Calculated properties

At the GGA-PBEsol level, GeSi3 (P3m1) (remark: doubtful) shows a c-axis phonon thermal conductivity κ$_{ph}$ at T = 300 K of 40.60 W/m·K. Experimentally, Si0.75Ge0.25 (alloy, amorphous) has a thermal conductivity of 0.76 W/(m K) (298 K, sputtered film, out-of-plane).
At the GGA-PBEsol level, ordered Ga$_{0.5}$Al$_{0.5}$N (R-3m, #166) (remark: doubtful) shows a c-axis phonon thermal conductivity κ$_{ph}$ at T = 300 K of 17.99 W/m·K.
According to GGA-PBEsol, AlBP$_2$ (P3m1, #156) (remark: doubtful) has a c-axis phonon thermal conductivity κ$_{ph}$ at T = 300 K of 47.71 W/m·K.
According to GGA-PBEsol, AlBAs$_2$ (R3m, #160) (at 5 GPa) (remark: doubtful) has a c-axis phonon thermal conductivity κ$_{ph}$ at T = 300 K of 44.31 W/m·K.
At the GGA-PBEsol level, ordered Ge$_{0.5}$Si$_{0.5}$C (R3m, #160) (remark: doubtful) shows a c-axis phonon thermal conductivity κ$_{ph}$ at T = 300 K of 119.4 W/m·K.
According to GGA-PBEsol, Al3P2Sb (I-4m2) (+0.8% biaxial strain in the (001) plane) (remark: doubtful) has a c-axis phonon thermal conductivity κ$_{ph}$ at T = 300 K of 13.88 W/m·K.
According to GGA-PBEsol, ordered Ga$_{0.5}$Al$_{0.5}$As (P3m1, #156) (remark: doubtful) has a c-axis phonon thermal conductivity κ$_{ph}$ at T = 300 K of 26.34 W/m·K. In experiments on Ga0.5Al0.5As (alloy, F-43m), the thermal conductivity is 11 W/(m K) (alloy).